Calculated properties

SrInAlSe4 (space group Ama2)
functional: r2SCAN+rVV10
volume per atom: 27.7 Å³ per atom

LiTaWO6 (space group Cmm2)
functional: r2SCAN meta-GGA
D_calc: 7.49 g/cm3
decomposition energy (negative if stable): 53 meV/atom
cohesive energy: 6.46 eV atom⁻¹